[r²SCAN+rVV10 shifted to the HSE06 gap] Np2OF8 [Immm]: refractive index at long wavelengths = 1.63, electronic permittivity = 2.67, refractive index at 589 nm = 1.66, birefringence at long wavelengths = 0.261, birefringence at 589 nm = 0.281, Abbe number = 34
[r²SCAN shifted to the HSE06 gap] Ba2NbSbO6 [Pmmn, No. 59]: refractive index at long wavelengths = 2.15, electronic permittivity = 4.60, refractive index at 589 nm = 2.23, birefringence at long wavelengths = 0.160, birefringence at 589 nm = 0.208, Abbe number = 19
[r²SCAN+rVV10 shifted to the HSE06 gap] (C4H10O2N)Cl·H2O [P1, No. 1]: refractive index at long wavelengths = 1.57, electronic permittivity = 2.48, refractive index at 589 nm = 1.59, birefringence at long wavelengths = 0.065, birefringence at 589 nm = 0.067, Abbe number = 62
[r²SCAN shifted to the HSE06 gap] Li2CaTa2O7 [I4/mmm, No. 139]: refractive index at long wavelengths = 1.99, electronic permittivity = 3.97, refractive index at 589 nm = 2.04, birefringence at long wavelengths = 0.032, birefringence at 589 nm = 0.030, Abbe number = 32
[r²SCAN shifted to the HSE06 gap] dithorium oxide phosphate [Cmce, No. 64]: refractive index at long wavelengths = 1.67, electronic permittivity = 2.78, refractive index at 589 nm = 1.68, birefringence at long wavelengths = 0.070, birefringence at 589 nm = 0.074, Abbe number = 58
[r²SCAN+rVV10 shifted to the HSE06 gap] Tl2TeAt4 [I4/mmm, No. 139]: refractive index at long wavelengths = 2.87, electronic permittivity = 8.22, refractive index at 589 nm = 3.54, birefringence at long wavelengths = 0.789, birefringence at 589 nm = 1.477, onset of direct absorption at 1 per μm = 1.88 eV
[r²SCAN shifted to the HSE06 gap] lead feldspar (PbAl2Si2O8) [C2/c, No. 15]: refractive index at long wavelengths = 1.68, electronic permittivity = 2.82, refractive index at 589 nm = 1.70, birefringence at long wavelengths = 0.018, birefringence at 589 nm = 0.018, Abbe number = 45
[r²SCAN shifted to the HSE06 gap] K2PuO2F4 [C2/m, No. 12]: refractive index at long wavelengths = 1.60, electronic permittivity = 2.57, refractive index at 589 nm = 1.62, birefringence at long wavelengths = 0.233, birefringence at 589 nm = 0.243, Abbe number = 51
[r²SCAN shifted to the HSE06 gap + SOC] NaSrIrH6 [F-43m]: refractive index at long wavelengths = 1.90, electronic permittivity = 3.59, refractive index at 589 nm = 1.94, Abbe number = 32, onset of direct absorption at 1 per μm = 5.17 eV, calculated onset above band gap = 0.74 eV
[r²SCAN+rVV10 shifted to the HSE06 gap] C10H20O7 [P-1, No. 2]: refractive index at long wavelengths = 1.60, electronic permittivity = 2.55, refractive index at 589 nm = 1.61, birefringence at long wavelengths = 0.033, birefringence at 589 nm = 0.033, Abbe number = 78
[r²SCAN+rVV10 shifted to the HSE06 gap] C7H14N4O3 [P-1, No. 2]: refractive index at long wavelengths = 1.68, electronic permittivity = 2.84, refractive index at 589 nm = 1.71, birefringence at long wavelengths = 0.300, birefringence at 589 nm = 0.325, Abbe number = 30
[r²SCAN+rVV10 shifted to the HSE06 gap] K2RaBr6 [P-1, No. 2]: refractive index at long wavelengths = 2.01, electronic permittivity = 4.02, refractive index at 589 nm = 2.21, birefringence at long wavelengths = 0.785, birefringence at 589 nm = 1.189, onset of direct absorption at 1 per μm = 3.05 eV
[r²SCAN+rVV10 shifted to the HSE06 gap] C12H8MnN2Se3Sn [P-1, No. 2]: refractive index at long wavelengths = 2.05, electronic permittivity = 4.22, refractive index at 589 nm = 2.19, birefringence at long wavelengths = 0.350, birefringence at 589 nm = 0.439, onset of direct absorption at 1 per μm = 2.34 eV
[r²SCAN+rVV10 shifted to the HSE06 gap] CsRb(O2)Cl [Cm, No. 8]: refractive index at long wavelengths = 1.53, electronic permittivity = 2.34, refractive index at 589 nm = 1.54, birefringence at long wavelengths = 0.090, birefringence at 589 nm = 0.096, onset of direct absorption at 1 per μm = 5.09 eV
[r²SCAN+rVV10 shifted to the HSE06 gap] RbLiErCl5 [C2/c, No. 15]: refractive index at long wavelengths = 1.64, electronic permittivity = 2.70, refractive index at 589 nm = 1.66, birefringence at long wavelengths = 0.017, birefringence at 589 nm = 0.018, Abbe number = 44
[r²SCAN shifted to the HSE06 gap + SOC] RbTlUO4 [I4mm, No. 107]: refractive index at long wavelengths = 2.00, electronic permittivity = 3.98, refractive index at 589 nm = 2.05, birefringence at long wavelengths = 0.029, birefringence at 589 nm = 0.016, Abbe number = 25
[r²SCAN+rVV10 shifted to the HSE06 gap] C6H12N2O8S2 [P-1]: refractive index at long wavelengths = 1.64, electronic permittivity = 2.70, refractive index at 589 nm = 1.67, birefringence at long wavelengths = 0.145, birefringence at 589 nm = 0.162, Abbe number = 39
[r²SCAN shifted to the HSE06 gap] Eu(OH)2Cl [P21/m]: refractive index at long wavelengths = 1.88, electronic permittivity = 3.52, refractive index at 589 nm = 1.96, birefringence at long wavelengths = 0.092, birefringence at 589 nm = 0.144, Abbe number = 9.0
[r²SCAN shifted to the HSE06 gap] ZnGa4As4S [R3m, No. 160]: refractive index at long wavelengths = 3.07, electronic permittivity = 9.43, refractive index at 589 nm = 3.48, birefringence at long wavelengths = 0.048, birefringence at 589 nm = 0.007, onset of direct absorption at 1 per μm = 1.55 eV
[r²SCAN+rVV10 shifted to the HSE06 gap] SrGeAs2 [C2/c, No. 15]: refractive index at long wavelengths = 3.26, electronic permittivity = 10.6, refractive index at 589 nm = 3.91, birefringence at long wavelengths = 0.195, birefringence at 589 nm = 0.426, onset of direct absorption at 1 per μm = 1.39 eV
[r²SCAN shifted to the HSE06 gap] lutetium oxyhydride [F-43m, No. 216]: refractive index at long wavelengths = 2.08, electronic permittivity = 4.34, refractive index at 589 nm = 2.13, Abbe number = 34, onset of direct absorption at 1 per μm = 5.60 eV, calculated onset above band gap = 0.57 eV
[r²SCAN shifted to the HSE06 gap] Yb4Mg3H14 [P-62m, No. 189]: refractive index at long wavelengths = 2.41, electronic permittivity = 5.81, refractive index at 589 nm = 2.89, birefringence at long wavelengths = 0.011, birefringence at 589 nm = 0.041, onset of direct absorption at 1 per μm = 2.39 eV
[r²SCAN shifted to the HSE06 gap] sodium copper trifluoride [P21/c, No. 14]: refractive index at long wavelengths = 1.53, electronic permittivity = 2.33, refractive index at 589 nm = 1.55, birefringence at long wavelengths = 0.043, birefringence at 589 nm = 0.051, Abbe number = 27
[r²SCAN+rVV10 shifted to the HSE06 gap] CsGaNpBr6 [P312, No. 149]: refractive index at long wavelengths = 1.89, electronic permittivity = 3.58, refractive index at 589 nm = 2.56, birefringence at long wavelengths = 0.117, birefringence at 589 nm = 0.994, onset of direct absorption at 1 per μm = 2.02 eV